First-principles data

With r2SCAN, we obtain for orthorhombic SrNbO3(100) (Pnma) a workfunction of 2.73 eV.
Calculations on Cu2Al3Se (R-3m) with r2SCAN yield a magnetization M of 0.00 μ_B/atom.
With perturbation theory (r²SCAN), we obtain for hexagonal Sr3BiN (P63/mmc) (temperature: 600, bands: hse06, carriers: holes, doping: 19) a high-frequency dielectric constant used as input to AMSET of 9.1.
With G0W0 with spin-orbit coupling, we obtain for La3CI6 (P-1) a theoretical band gap E_g of 1.41 eV.
With DD-r²SCANH with spin-orbit coupling, we obtain for tetragonal Be2SnP2Se (I-4m2) a theoretical band gap E_g of 2.46 eV.
With r2SCAN, we obtain for tetragonal LiAlSiS4 (I-4) a G-modulus of 20 GPa and a modulus of elasticity of 51 GPa.
With PBEsol, we obtain for cubic RhPdBe2 (Fm-3m) (wavelength: 633, thickness: 10) a minimum ħω_p over polarizations of 6.75 eV, a median-to-maximum ratio of the plasma frequencies along the three principal axes of 1, a 633 nm reflectivity of 56 %, a plasmonic FOM (−Re ε/Im ε) at 633 nm of 0.15, a L* colour parameter of 78 and an a* of 1.
With r2SCAN, we obtain for tetragonal Mg2CdTe3 (P42/mmc) a theoretical band gap E_g of 2.09 eV.
With DD-r²SCANH with spin-orbit coupling, we obtain for orthorhombic FeSe2 a theoretical band gap E_g of 1.25 eV. In the lab, it shows a band gap of 1.0 eV (orthorhombic).
With r²SCAN+rVV10, we obtain for orthorhombic RbNaAl2Bi2Sb6 (Pmn21) a G-modulus of 16 GPa and a modulus of elasticity of 39 GPa.
With a fit to the RPA's screening (on r²SCAN's bands), we obtain for hexagonal Zn3BeAl8O16 (P63mc) an inverse screening length of 1.46 Å⁻¹.
With r2SCAN, we obtain for IrIn2 (Fddd) a ΔH_f of -0.25 eV per atom.
With r2SCAN, we obtain for tetragonal Sr2CdH4F2 (I4/mmm) a G-modulus of 24 GPa and a modulus of elasticity of 62 GPa.
Calculations on monoclinic KInSb4 (C2) (temperature: 600, bands: hse06, carriers: electrons, doping: 19) with r²SCAN's bands fitted to HSE06's (with spin-orbit coupling) yield a SOC-included HSE06 gap of the input bands of 1.38 eV.
With Boltzmann equation in r²SCAN+rVV10, we obtain for orthorhombic Be2MnTe3 (Imm2) (temperature: 300) a mean phonon Γ/ω at 300 K (r2SCAN BTE) of 0.64 % and a relative coherence contribution to the lattice thermal conductivity at 300 K (BTE, r2SCAN) of 0.51 %.
With r2SCAN, we obtain for monoclinic Cs4Te2Se3S (Pm) an electronic part of the relative permittivity at the r²SCAN level of 5.60.
Calculations on orthorhombic TiOBrF (Cmcm) with r²SCAN+rVV10 yield a magnetization M of 0.00 μ_B/atom.
Calculations on tetragonal AuInSiTe4 (I-4) with HSE06 yield a theoretical band gap E_g of 0.87 eV.
With r2SCAN, we obtain for W5Cu2Al13 (I4/m) a G-modulus of 106 GPa and a modulus of elasticity of 263 GPa.
Calculations on hexagonal NaNb3O5F6 (P6322) with r²SCANh yield a theoretical smallest direct band-gap energy E_g,dir of 4.68 eV, a theoretical band gap including spin-orbit coupling of 4.37 eV, a calculated density of 3.60 g/cm³ and an energy relative to competing phases of 45 meV per atom.
Calculations on orthorhombic Sc2Te (Pnma) with r²SCAN, from the optical spectrum yield a Drude plasma energy ħω_p of 1.50 eV.
Calculations on monoclinic AcBi2 (C2/m) with isotropic Eliashberg theory in r²SCAN yield an isotropic Eliashberg T_c (r2SCAN) of 0.7 K.
With vdW-DF3-opt2, we obtain for orthorhombic Ba3Al2Si3 (Cmcm) a magnetization M of 0.00 μ_B/atom.
With Boltzmann equation in r²SCAN, we obtain for post-perovskite CaSnO3 (temperature: 300) a direction-averaged lattice contribution to the thermal conductivity at 300 K from Boltzmann transport theory at the r2SCAN level of 12.53 W/m·K, a lowest principal lattice thermal conductivity at 300 K from the phonon Boltzmann equation with r2SCAN force constants of 7.52 W/m·K, a lattice thermal conductivity anisotropy ratio κ_max/κ_min at 300 K (BTE, r2SCAN) of 2.49, a mean phonon Γ/ω at 300 K (r2SCAN BTE) of 1.50 % and a relative coherence contribution to the lattice thermal conductivity at 300 K (BTE, r2SCAN) of 2.76 %. In the lab, CaSnO3 (Pnma) shows a thermal conductivity of 0.0327 W/(cm K) (ceramic, 318.7 K, sample density 5.08 g/cm3, water absorption 0.57%, longitudinal heat flow).